{"compound": "CuCd2GaTe4", "space_group": "I-42m", "system": "temperature: 300, doping: 20", "method": "scattering in proportion to the density of states in r2SCAN with spin-orbit coupling", "Seebeck coefficient α with DOS-proportional scattering at an n-type carrier density of 10²⁰ cm⁻³ and 300 K [μV K⁻¹]": 13, "Seebeck coefficient at 300 K and a hole concentration of 10²⁰ cm⁻³ (scattering rate proportional to the DOS) [μV K⁻¹]": 69}
{"compound": "thallium tantalum selenide", "space_group": "I-43m, #217", "method": "r2SCAN+rVV10", "calculated density [g/cc]": 7.53, "ΔE vs. competing phases [meV atom⁻¹]": -45, "energy of cohesion [eV atom⁻¹]": 3.93}
{"compound": "dicobalt diphosphate", "space_group": "C2/m, #12", "method": "r2SCAN", "calculated bandgap [eV]": 1.72}
{"compound": "BaFe2Al9", "space_group": "P6/mmm", "system": "(10-10) surface", "method": "r2SCAN", "surface energy σ [J/m²]": 1.27}
{"compound": "CuSi", "space_group": "Immm", "method": "r2SCAN", "average volume per atom [Å³/atom]": 13.8}
{"compound": "LiRh2Ge (110)", "space_group": "Fm-3m, #225", "method": "r2SCAN", "surface energy σ [J/m²]": 1.77}
{"compound": "Mg14CdZnO16", "space_group": "P4/mmm, #123", "method": "r2SCANh", "calculated SOC-corrected band gap [eV]": 4.54, "calculated density [g/cc]": 4.21, "ΔE vs. competing phases [meV atom⁻¹]": 37}
{"compound": "Ba3Te2Cl", "space_group": "I4/mmm", "method": "r2SCAN+rVV10", "average volume per atom [Å³/atom]": 39.6}
{"compound": "CuSb (11-21)", "space_group": "P6_3/mmc, #194", "method": "PBEsol", "electron work function [eV]": 4.47}
{"compound": "CdAl4P4Se", "space_group": "R3m", "method": "r2SCAN+rVV10", "average volume per atom [Å³/atom]": 21.6}
{"compound": "θ-CuGa2", "method": "r2SCAN with the RPA's correction", "mean formation energy of a set of vacancies (RPA-corrected) [eV]": 0.77}
{"compound": "Cd15NiO16", "space_group": "Im-3m", "method": "HSE06", "calculated density [g/cc]": 8.12, "ΔE vs. competing phases [meV atom⁻¹]": 21}
{"compound": "Sb2TeS5", "space_group": "Cmcm, #63", "method": "r2SCAN+D4", "sliding energy barrier [meV/Å²]": 6.65, "interlayer sliding barrier (at the harder gap if there are two) [meV/Å²]": 6.65}
{"compound": "Zn2GeTe4", "space_group": "I-42m", "method": "r2SCAN+rVV10", "B0 [GPa]": 35}
{"compound": "Sc9O5Te5", "space_group": "P4/n", "method": "r2SCAN+rVV10", "average volume per atom [Å³/atom]": 18.7}
{"compound": "CuGa5Se8", "space_group": "C2, #5", "method": "DD-RSH-CAM with spin-orbit coupling", "calculated DD-RSH-CAM minimum direct gap minus fundamental gap [eV]": 0.00}
{"compound": "Cu2GeTeSe2", "space_group": "Imm2", "method": "r2SCAN", "calculated density [g/cc]": 5.76, "ΔE vs. competing phases [meV atom⁻¹]": 11, "density of states at the Fermi energy [per eV per atom]": 0.03}
{"compound": "Sc3CuAl3Si2 (20-21)", "space_group": "P-62m, #189", "method": "r2SCAN", "surface energy σ [J/m²]": 1.45}
{"compound": "SrMg8Zn3Te12", "space_group": "P1, #1", "method": "r2SCAN+rVV10", "formation energy per atom [eV atom⁻¹]": -0.93}
{"compound": "magnesium orthotellurate", "space_group": "R3, #146", "method": "r2SCAN", "hole self-trapping energy [eV]": 0.979, "separation between the STH level and the top of the valence band [eV]": 2.37}
{"compound": "BaLaCuTe3", "space_group": "Cmcm, #63", "method": "HSE06", "calculated bandgap [eV]": 1.41}
{"compound": "Rb2Pd(IO3)6 (10-11)", "space_group": "R-3, #148", "system": "on: cation", "method": "r2SCAN", "E_ads(CO) on a metal or metalloid ion [eV]": -0.18, "E_ads(H2O) on a metal or metalloid ion [eV]": -0.77, "E_ads(CO) − E_ads(H2O) on a metal or metalloid ion [eV]": 0.60}
{"compound": "HfTaNb", "space_group": "P4/nmm, #129", "method": "r2SCAN", "shear modulus of elasticity [GPa]": 37, "Young's modulus of elasticity [GPa]": 103}
{"compound": "AgZnInTe3 (001)", "space_group": "I-42d, #122", "method": "r2SCAN+rVV10", "surface energy σ [J/m²]": 0.46}